First-principles data

the gas-phase protolysis ReCl5 + HCOOH → Re(HCOO)Cl4 + HCl was studied in ωB97X-D3(BJ), where its internuclear separation of the reacting Re–Cl bond in the first reactant equals 2.29 Å, its Mayer bond index for the Re-Cl bond that reacts in the first reactant equals 1.04, its first reactant's Hirshfeld charge on rhenium equals 0.46 e, its length of the reacting H–O bond in the second reactant equals 0.97 Å and its BO_Mayer(H–O) of the reacting bond in reactant 2 equals 0.95.